Calculated properties

| Compound | Case | Functional | net charge of the adsorbed species by Bader analysis [e] | Adsorption-induced work function change [eV] | Largest harmonic frequency of the adsorbed species [cm^-1] |
|---|---|---|---|---|---|
| Ru(EtCp)(dmpd) adsorbed on Ru(0001) precovered with 0.6 dmpd per nm² | 1.59 nm² cell, dmpd: 2,4-dimethylpentadienyl | rev-vdW-DF2 | 0.04 | -1.02 | 3146 |